Computed values

* K2CuCo2(SH)S3 (space group Aem2), element: Co: PBEsol+U+V average linear-response Hubbard U 6.34 eV, average metal–ligand intersite Hubbard V from linear response 0.42 eV, PBEsol+U+V d-orbital weight at the VBM 43 %